Crystal  Space group  System  Theory  Remark  Result
Mo₃Si  Pm3̄n  Ar at a vacancy trap on the Si sublattice, Ar next to 12 Mo  RPBE on rescaled r²SCAN geometries  not checked against measurements; the small cell strains the interstitial, raising its energy  binding energy of interstitial Ar to the vacancy (positive if they attract, without zero-point energy) 6.36 eV; binding energy of interstitial Ar to the vacancy (positive if they attract, with zero-point energy from r2SCAN) 6.41 eV
TaC  Fm3̄m  Ar at a vacancy trap on the C sublattice, Ar next to 6 Ta and 12 C  r²SCAN  not checked against measurements; the small cell strains the interstitial, raising its energy  binding energy of interstitial Ar to the vacancy (positive if they attract, without zero-point energy) 4.96 eV; binding energy of interstitial Ar to the vacancy (positive if they attract, with zero-point energy) 4.97 eV
Ni2Si  Pnma  Ar trapped at a vacancy of Ni, the lowest of the inequivalent Ni sites, Ar next to 10 Ni and 6 Si  r²SCAN+rVV10 on rescaled r²SCAN geometries  not checked against measurements; the whole cell distorts with the interstitial, so it may depend much on the cell's size; the small cell strains the interstitial, raising its energy; includes the vacancy's move to another kind of site  binding energy of interstitial Ar to the vacancy (positive if they attract, without zero-point energy) 3.24 eV; binding energy of interstitial Ar to the vacancy (positive if they attract, with zero-point energy from r2SCAN) 3.24 eV
Ni2Al3  P-3m1  Ar trapped at a vacancy of Al, the lowest of the inequivalent Al sites, Ar next to 5 Al and 2 Ni, host Ni displaced off the lattice sites  r²SCAN+rVV10 on rescaled r²SCAN geometries  not checked against measurements; includes the vacancy's move to another kind of site  binding energy of interstitial Ar to the vacancy (positive if they attract, without zero-point energy) 3.51 eV; binding energy of interstitial Ar to the vacancy (positive if they attract, with zero-point energy from r2SCAN) 3.52 eV
Co  Fm3̄m  Ar bound to a monovacancy, ferromagnetic, Ar next to 12 Co  PBEsol on rescaled RPBE geometries  not checked against measurements; the small cell strains the interstitial, raising its energy  binding energy of interstitial Ar to the vacancy (positive if they attract, without zero-point energy) 5.23 eV; binding energy of interstitial Ar to the vacancy (positive if they attract, with zero-point energy from RPBE) 5.27 eV